Simulation summary

## Cd solute at the Σ5(210)[001] STGB in fcc Al, substituting on the most compressed Al site, one solute atom per 0.89 nm²
DFT (r2SCAN) results
remark: this method missed its lab check
segregation energy from a substitutional site in bulk Al (negative if bound): 0.02 eV